DFT results

a free-standing (101) film of 8 cation layers cut from polar orthorhombic (Pca21) ZrO2, polar axis c, 1×2 cell, with 3 × (F⁻ added on the positive face and O replaced by F on the negative face) per 74 Å² cell; r²SCAN+rVV10 (remark: not checked against measurements); cation interlayer relaxation Δd_1,2 vs. bulk (counted from the P+ surface): -11.2 %; cation interlayer relaxation Δd_2,3 vs. bulk (counted from the P+ surface): 3.7 %; cation interlayer relaxation Δd_3,4 vs. bulk (counted from the P+ surface): -4.0 %; cation interlayer relaxation Δd_4,5 vs. bulk (counted from the P+ surface): 1.5 %; cation interlayer relaxation Δd_5,6 vs. bulk (counted from the P+ surface): -2.3 %; cation interlayer relaxation Δd_6,7 vs. bulk (counted from the P+ surface): 3.4 %
bare Cu(111) surface, TaCl5 adsorbed on a full inhibitor layer of butanethiol (bound by BuSH → C4H9S* + ½ H2; 6.1 per nm²), less one molecule per cell,, 1.48 nm² surface unit cell; transition-state theory on r²SCAN+rVV10 (remark: not checked against measurements; with estimated vibrations); Arrhenius parameter E_a of molecular desorption at 400 °C: 0.61 eV; log10(A_des / s⁻¹) for molecular desorption at 400 °C: 16.7; log10 of the rate coefficient for molecular desorption in s⁻¹ at 250 °C: 10.8; log10 of the rate coefficient for molecular desorption in s⁻¹ at 400 °C: 12.1; log10 of the rate coefficient for molecular desorption in s⁻¹ at 550 °C: 12.9
O2(ads) → 2 O(ads) on Cp-covered Ru(0001) (1.9 Cp nm⁻²), 1.59 nm² surface supercell; harmonic transition-state theory on r²SCAN+rVV10//rev-vdW-DF2 (remark: the same calculation in rev-vdW-DF2 missed its lab check on clean surfaces' barriers; any barrier to entering the layer is left out; the saddle is mainly another motion than the bond's breaking); common logarithm of the reaction probability per surface collision from the gas phase at 300 °C, layer blocking not included: 0.0
the gas-phase dissociative ionization e⁻ + nBu → 1-C4H8⁺ + H + 2 e⁻, parent molecule: butyl radical; r²SCAN-D4//ωB97X-D3(BJ) (remark: not checked against measurements); thermodynamic threshold (T = 0 K): 10.73 eV
gaseous CF3CN, name: trifluoroacetonitrile; r²SCAN-D4//ωB97X-D3(BJ); IP_ad: 13.38 eV
InGaZnO4 in the amorphous state, Ga atom (with a share of the trapped electrons; neighbours O at 1.92, 1.97 and 1.98 Å; nearest metal Ga at 2.60 Å; 2.16 Å from the defect) at an O vacancy holding one H (charge -1; as H on metal; the missing O was bonded to 1 In, 1 Ga and 1 Zn; nearest metals Zn at 2.0 Å, In at 2.1 Å, Ga at 2.2 Å, Ga at 2.6 Å and Ga at 2.9 Å); LAK on r²SCAN geometries (remark: such values missed their lab check; a learned potential made the glass; it may ionize in a larger cell; metals trap two of the electrons, and in HSE06 such forms are almost never as stable as charge +1); C_Q (e²qQ/h) of ⁷¹Ga: -28.0 MHz; quadrupolar asymmetry parameter η_Q: 0.64
HfO2 with the monoclinic P21/c structure, Sb acceptors on 18.8% of the cation sublattice, O-site vacancies (4.69%) providing charge compensation, fully relaxed, single Hf26Sb6O61 SQS; r²SCAN+rVV10; unit-cell angle β: 98.2 °; unit-cell volume per cation site: 35.50 Å3
pseudomorphic Fe on monolayer h-BN; r²SCAN+rVV10; min(ε_1, ε_2) of the film vs its own bcc (110), tensile positive: -12.4 %; ε_1 relative to its own bcc (110) (principal misfit strains ε_1 ≥ ε_2, tension positive): 7.2 %; in-plane misfit strain with respect to fcc (111) of the same atomic volume (positive in tension): -1.7 %
an α-In2Se3-type monolayer of In2S3, at +2% biaxial strain, relaxed from a polar start, fourfold metal below and sixfold above; r2SCAN (remark: not checked against measurements); calculated E_gap: 1.5 eV
gas-phase ion-pair formation e⁻ + Ni(CO)(CNMe) → Ni(CO)⁺ + CNMe⁻ (as loosely held pieces) + e⁻, CNMe: methyl isocyanide; B2GP-PLYP-D3(BJ)//ωB97X-D3(BJ) (remark: not checked against measurements; the double hybrid and the other functionals disagree); thermodynamic threshold (T = 0 K): 11.11 eV
one O2 molecule on free-standing graphene with a six-atom hole (one ring) whose 6 rim atoms are replaced by O, at the transition state for passing through; rev-vdW-DF2 on r²SCAN+rVV10 geometries; total magnetic moment: 2 μ_B
coincidence interface of Si-terminated NiSi2(111) with Si-terminated 3C-SiC(111), 9:13 heterointerface supercell, azimuthal angle 13.9°, misfit strain of 2.9% and 2.9% accommodated in SiC; r²SCAN+rVV10 (remark: the same calculation in r2SCAN missed its lab check; an idealized interface; its electronic or magnetic state is unsure); work of adhesion: 3.04 J m⁻²; W_sep (each side retains its interfacial atoms): 3.04 J m⁻²
an adlayer of atomic Cl on Al/Co-terminated CoAl(110), 0.91 nm² cell; optB88-vdW//rev-vdW-DF2 (remark: not checked against measurements); average formation energy per adsorbate with respect to Cl2 gas, 1.1 adsorbates/nm²: -2.38 eV; average formation energy per adsorbate with respect to Cl2 gas, 3.3 adsorbates/nm²: -2.42 eV; average formation energy per adsorbate with respect to Cl2 gas, 4.4 adsorbates/nm²: -2.45 eV; average formation energy per adsorbate with respect to Cl2 gas, 6.6 adsorbates/nm²: -2.25 eV; average formation energy per adsorbate with respect to Cl2 gas, 7.7 adsorbates/nm²: -2.15 eV; average formation energy per adsorbate with respect to Cl2 gas, 8.8 adsorbates/nm²: -2.11 eV
[Fe(CN)6]³⁻ trianion in the aqueous phase, octahedral, doublet, ligand bound by 6 C; ligand, in any protonation state: cyanide; ωB97M-V/SMD//B3LYP-D4 with 12 explicit outer waters; total IAO charge on the outer water molecules: -0.56 e
InGaZnO4 (space group R3m) doped with 3.1×10²¹ cm⁻³ Nb on 25% of the In sites, crystal with Ga and Zn in separate layers, periodic array of neutral dopants, at the undoped r2SCAN lattice, site symmetry 3m, no spin-orbit coupling; TASK on r²SCAN geometries (remark: not checked against measurements; another form is close in energy, and other methods may prefer it; dopant states pin the Fermi level, so the carrier count is an estimate); ΔE on doping (lowest sublevel of the split CB edge, majority spin): 0.068 eV; share of spectral weight held by the lowest level resulting from the splitting of the majority-spin CBM: 79 %; dopant-induced energy shift of the second-lowest level arising from conduction-band-edge splitting in the majority-spin channel: 0.586 eV; spectral weight of the second-lowest level into which the conduction band edge splits (majority spin): 16 %
gas-phase dissociative electron attachment e⁻ + nOctSH → CH3CH2CH2CH2CH2CH2CH2CH2S + H⁻, parent molecule: 1-octanethiol; PBE0-D3(BJ)//ωB97X-D3(BJ) (remark: not checked against measurements); thermodynamic threshold (T = 0 K): 2.96 eV
aqueous oxidation of the Si-H bond of Si(BH3⁻)(SiH3)(OH)-H (a cluster model of silicon with boron) by H2O2, +3 explicit H2O, 1 M etchant, 1-step oxidation; r²SCAN-D4/SMD//B3LYP-D4 (remark: this method missed its lab check); ΔG_RC relative to isolated reactants (T = 25 °C): 18.4 kJ mol⁻¹; ΔG(separated reactants → TS) at 25 °C with Si–O/H–O forming, Si–H/O–O breaking and 4 H transferring: 71.2 kJ mol⁻¹; Gibbs energy ΔG of the post-reactive complex relative to the reactants at infinite separation (25 °C): -420.4 kJ mol⁻¹
PdSi (space group Pnma), Pd-Si divacancy; RPBE + transition-state theory with r²SCAN vibrations (remark: the same calculation in r2SCAN missed its lab check on diffusion in compounds; a lower path may exist); log10 D_d ∥ a (defect diffusivity in cm²/s, T = 300 °C): -9.3
gas-phase dissociative electron attachment e⁻ + Mo(NtBu)2H2 → Mo(NtBu)H2 + NtBu⁻; B2GP-PLYP-D3(BJ)//ωB97X-D3(BJ) (remark: not checked against measurements; the double hybrid and the other functionals disagree); thermodynamic threshold (T = 0 K): 5.47 eV
porous organosilicate glass (SiCOH) with a CH3:Si ratio of 2:3 (Si27C18O45H54 model), one Cl2 molecule, at the transition state in the bottleneck of one simulation cell, centered 2.77 Å from the nearest atom of the unperturbed glass, shortest contact Cl···H 2.62 Å; r²SCAN+rVV10 (remark: the glass is a bond-switching model; for the intact gas, which may also react with the glass; a lower path may be missing; the top is approximate, as no saddle converged); molecular Bader charge: -0.02 e; molecular bond length: 1.988 Å; Δr_max of the host atoms: 0.41 Å; distortion energy of the glass matrix: 0.02 eV
pre-reactive complex for the oxidative addition reaction Ru(CO)4 + CH3OH → RuH(CH3O)(CO)4 in the gas phase, in the singlet electronic state; r²SCAN-D4//ωB97X-D3(BJ) (remark: not checked against measurements); ΔH_298 with respect to the isolated reactants: -40.3 kJ mol⁻¹
second transition state in the aqueous cleavage of the Si-F bond of Si(OSiH3)2(OH)-F (a cluster model of fluorinated SiO2) by acid hydrolysis with H3O⁺, 3 further explicit waters, etchant at 1 mol/L, associative path; at this point: Si-F breaks and H transfer; B3LYP-D4/C-PCM; internuclear distance of the scissile Si–F bond to the leaving group: 2.147 Å; magnitude of the imaginary vibrational frequency: 240 cm-1
cuprite (Cu2O), oxygen-site fluorine; G0W0@r²SCAN + r²SCAN relaxation energies (remark: spin-orbit coupling matters here, and is left out; may be too deep; the carriers probably lie mostly on the host's atoms; not converged with the cell's size; not checked against measurements); (-1/0) acceptor level above the valence band: 0.64 eV
free-standing (101) slab of polar orthorhombic (Pca21) HfO2 with 12 cation layers, polar along c, F⁻ addition (positive face) paired with O-to-F exchange (negative face), 1 of each per cell, in-plane area 36 Å²; one-shot HSE06 on r²SCAN+rVV10 orbitals and geometries (remark: not checked against measurements); surface energy per unit area (mean of both faces, relative to the crystal and free HF and H2O at 0 K): 1.0 J m⁻²; energy measured from bulk monoclinic (P21/c) and reservoirs of free HF and H2O at 0 K: 266.9 meV per cation; energy of the parent bulk crystal relative to the bulk monoclinic (P21/c) phase: 71.9 meV per cation; E(modified film + released H2O) − E(bare film + consumed HF), per pair of charges added to the faces: -4.645 eV; change in ionization potential relative to the bare film (from the bulk VBM, averaged over both surfaces): 0.54 eV